Computed values

- amorphous oxide of In and Ga in the atomic ratio 1:5, Ga atom (bonded to 4 O; 3.47 Å from the defect) at interstitial H (charge -1; as a hydroxyl; nearest metals In at 2.5 Å, Ga at 2.6 Å, Ga at 2.6 Å, In at 3.0 Å and Ga at 3.2 Å): r²SCAN (remark: not checked against measurements; a learned potential made the glass; metals trap two of the electrons, and in HSE06 such forms are almost never as stable as charge +1; without the cell's charged background, about 0.2 eV higher per unit of positive charge; with the core hole its sign may differ) initial-state Ga 1s binding-energy shift (relative to its element's mean in the defect-free film) 0.76 eV, initial-state Ga 1s binding-energy shift (relative to the same atom without the defect) 0.14 eV
- amorphous In-Ga-Zn-O (In:Ga:Zn = 1:2:1), Ga atom (bonded to 3 O; to 4 O without the defect; 2.37 Å from the defect) at an O vacancy (charge 0; the missing O was bonded to 1 In and 2 Ga; nearest metals Ga at 1.6 Å, In at 1.9 Å, Ga at 2.4 Å, Zn at 2.8 Å and In at 3.6 Å): r²SCAN (remark: not checked against measurements; a learned potential made the glass; with the core hole its sign may differ) initial-state Ga 1s binding-energy shift (relative to its element's mean in the defect-free film) 0.84 eV, initial-state Ga 1s binding-energy shift (relative to the same atom without the defect) 0.74 eV
- amorphous oxide of Ga and Zn in the atomic ratio 5:1, Ga atom (with a share of the trapped electrons; neighbours O at 1.90, 1.95 and 1.96 Å; nearest metal Ga at 2.57 Å; 1.74 Å from the defect) at an O vacancy holding one H (charge -1; as H on metal; the missing O was bonded to 3 Ga; nearest metals Ga at 1.6 Å, Ga at 1.7 Å, Ga at 2.2 Å, Ga at 3.2 Å and Ga at 3.3 Å): r²SCAN (remark: not checked against measurements; a learned potential made the glass; metals trap two of the electrons; without the cell's charged background, about 0.2 eV higher per unit of positive charge; with the core hole its sign may differ) initial-state Ga 1s binding-energy shift (relative to its element's mean in the defect-free film) 0.06 eV, initial-state Ga 1s binding-energy shift (relative to the same atom without the defect) -0.16 eV
- amorphous In-Ga-Zn-O (In:Ga:Zn = 2:3:1), Ga atom (bonded to 4 O; to 5 O without the defect; 2.57 Å from the defect) at interstitial H (charge +1; as a hydroxyl; nearest metals Ga at 2.6 Å, Zn at 2.6 Å, In at 2.7 Å, In at 2.7 Å and In at 2.7 Å): r²SCAN (remark: not checked against measurements; a learned potential made the glass; the structure isn't a minimum in HSE06; includes a lasting rearrangement of the glass; without the cell's charged background, about 0.2 eV higher per unit of positive charge; with the core hole its sign may differ) initial-state Ga 1s binding-energy shift (relative to its element's mean in the defect-free film) 0.25 eV, initial-state Ga 1s binding-energy shift (relative to the same atom without the defect) -0.29 eV
- amorphous oxide of Ga and Zn in the atomic ratio 2:1, Ga atom (neighbours O at 1.83, 1.85, 1.88 and 1.91 Å; nearest metal Ga at 2.90 Å; 1.93 Å from the defect) at an O vacancy (charge +2; the missing O was bonded to 2 Ga and 1 Zn; nearest metals Zn at 1.9 Å, Ga at 1.9 Å, Ga at 3.0 Å, Zn at 3.3 Å and Ga at 3.5 Å): r²SCAN (remark: not checked against measurements; a learned potential made the glass; without the cell's charged background, about 0.2 eV higher per unit of positive charge; with the core hole its sign may differ) initial-state Ga 1s binding-energy shift (relative to its element's mean in the defect-free film) 0.92 eV, initial-state Ga 1s binding-energy shift (relative to the same atom without the defect) 1.03 eV
- low-density a-InGaZnO4 (ρ = 5.53 g/cm³), Ga atom (bonded to 4 O; 3.87 Å from the defect) at an O vacancy with one H 4.3 Å away (charge +1; as H on metal; the missing O was bonded to 3 Ga and 1 Zn; the metals nearest to the vacant site are Ga at 2.1 Å, Zn at 2.2 Å, Ga at 2.4 Å, Ga at 2.5 Å and Ga at 3.1 Å): r²SCAN (remark: not checked against measurements; a learned potential made the glass; the structure isn't a minimum in HSE06; without the cell's charged background, about 0.2 eV higher per unit of positive charge; with the core hole its sign may differ) initial-state Ga 1s binding-energy shift (relative to its element's mean in the defect-free film) 0.31 eV, initial-state Ga 1s binding-energy shift (relative to the same atom without the defect) 0.13 eV
- amorphous In-Ga-Zn-O (In:Ga:Zn = 3:2:1), Ga atom (bonded to 4 O; 3.68 Å from the defect) at an O vacancy holding one H (charge +1; as H on metal; the missing O was bonded to 1 In, 1 Ga and 2 Zn; nearest metals In at 2.0 Å, Zn at 2.1 Å, Zn at 2.3 Å, Ga at 2.5 Å and In at 3.6 Å): r²SCAN (remark: not checked against measurements; a learned potential made the glass; includes a lasting rearrangement of the glass; without the cell's charged background, about 0.2 eV higher per unit of positive charge; with the core hole its sign may differ) initial-state Ga 1s binding-energy shift (relative to its element's mean in the defect-free film) 0.36 eV, initial-state Ga 1s binding-energy shift (relative to the same atom without the defect) -0.09 eV
- amorphous In-Ga-Zn-O (In:Ga:Zn = 1:4:1), Ga atom (bonded to 4 O; 3.13 Å from the defect) at interstitial H (charge +1; as a hydroxyl; nearest metals Ga at 2.4 Å, Ga at 2.4 Å, Ga at 2.7 Å, In at 3.1 Å and Ga at 3.1 Å): r²SCAN (remark: not checked against measurements; a learned potential made the glass; without the cell's charged background, about 0.2 eV higher per unit of positive charge; with the core hole its sign may differ) initial-state Ga 1s binding-energy shift (relative to its element's mean in the defect-free film) 0.24 eV, initial-state Ga 1s binding-energy shift (relative to the same atom without the defect) 0.14 eV